Simulation summary

InAlGa2P4 (Cm); GGA-PBEsol (remark: doubtful: it includes the strain energy of another functional's geometry); excess enthalpy over a mechanical mixture of Cm InGa3P4 and Cm InAl3P4: 1.177 meV atom⁻¹